Calculated properties

- gas-phase reaction Si(CH3)2(N(CH3)2)2 + SiH3OH → Si(CH3)2(OSiH3)(N(CH3)2) + HN(CH3)2, second reactant: a molecular model of a lone silanol, in its smallest model; surface modeled: silica: ωB97X-D3(BJ) ΔS‡(298 K, 1 bar) relative to separated reactants on the singlet surface -189.5 J/(mol K), ZPE contribution to ΔH‡ relative to the separated reactants on the singlet surface 12.0 kJ/mol